| Compound | System | Functional | Result |
|---|---|---|---|
| GaN | defect pair of beryllium at the gallium position and an interstitial fluorine atom, charge -1, spin 1/2, about Cs symmetry | DD-PBE0 on HSE06 geometries | net spin on all the Be atoms 0.00 electrons; net spin on all the F atoms 0.11 electrons; net spin on all the Ga atoms 0.00 electrons; net spin on all the N atoms 0.89 electrons |
| 4H-SiC | defect pair of beryllium at the silicon position and germanium at the silicon position, 4H polytype, charge -1, spin 1/2, on the hexagonal site of Si and the hexagonal site of Si, about C1 symmetry | HSE06 | net spin on all the Be atoms 0.05 electrons; net spin on all the C atoms 0.91 electrons; net spin on all the Ge atoms 0.01 electrons; net spin on all the Si atoms 0.03 electrons |